RuRhAl2 (P4/mmm)
functional: optB86b-vdW
mixing energy relative to RhAl and RuAl in the Pm-3m structure: -42.48 meV/atom